fluorinated monoclinic HfO2(-111), with 18.3 F per nm², Hf atom (bonded to 3 N and 5 C, and to F of the surface) of intact adsorbed HfCp(NMe2)3, coverage 0.76 per nm²; r²SCAN ΔSCF on r²SCAN+rVV10 geometries (remark: its lab check passed, but had no case like this; the surface is metastable, as it has a lower form; its calibration, in a metal, may not carry over; a bond of the surface opens; less sure for a transition metal in a compound); core-level Hf 4f7/2 binding energy (from the vacuum level of the adsorbate-free surface, calibrated to one measured line): 22.54 eV